DFT results

When rhombohedral Al4 In1 P1 Sb4 [R3m, #160] is calculated with DFT-PBEsol (remark: without LO-TO splitting), the highest optical phonon frequency at Γ is 412 cm-1.